Calculated properties

When monoclinic Ca2Rh2ZnSn3 (space group Cm) is calculated with r²SCAN, the states at the Fermi level per eV per atom of its element (Ca 3d) is 0.30, the states at the Fermi level per eV per atom of its element (Rh 4d) is 0.47, the states at the Fermi level per eV per atom of its element (Zn 3d) is 0.012, the states at the Fermi level per eV per atom of its element (Sn 5s) is 0.049 and the states at the Fermi level per eV per atom of its element (Sn 5p) is 0.40. When orthorhombic BaTbAgTe3 (space group Cmcm) is calculated with r2SCAN+rVV10, the bulk modulus is 41 GPa. When orthorhombic RbAs (space group P212121) is calculated with r2SCAN+rVV10, the elastic constant (C11) is 38.2 GPa, the elastic constant (C12) is 11.0 GPa, the elastic constant (C13) is 12.2 GPa, the elastic constant (C22) is 29.4 GPa, the elastic constant (C23) is 11.4 GPa and the elastic constant (C33) is 29.6 GPa. When BaSrCu2Se2F2 (space group P4mm) is calculated with r2SCAN + SOC, the r2SCAN gap with the coupling is 1.76 eV. We ran r2SCAN+U on tetragonal CuMnGaO4 (space group P4122) and found that its energy above hull is 36 meV/atom and its density is 5.81 g/cm³. We ran r²SCAN on Na2Mn2GeS6 (space group C2/m) and found that its nearest neighbours (Mn–S) is 2.35 Å, its nearest neighbours (Ge–S) is 2.36 Å and its nearest neighbours (Na–S) is 2.83 Å. When cubic MgPtTe (space group F-43m) is calculated with r²SCAN, the states at Fermi level with spin-orbit coupling is 0.12 per eV per atom. When monoclinic C6H8KN5O2 (space group C2/c) is calculated with r2SCAN+rVV10, the formation energy is -0.32 eV/atom. We ran r²SCAN on monoclinic Sc2CoGa2 (space group C2/m) and found that its electrons per atom (filled shells, Ga 4p) is 2.6 and its band centre from the Fermi level (filled shells, Ga 4p) is -2.46 eV. When cubic Sc4NiAl12 (space group Im-3m) is calculated with r²SCAN, the bulk modulus is 98 GPa. We ran r²SCAN on tetragonal SrCoAuP (space group P4/nmm) and found that its sizes of spin moments (with spin-orbit coupling, Co) is 0.67 μB. We ran r2SCAN+U on orthorhombic UOCl2 (space group Pbam) and found that its magnetisation is 0.25 T.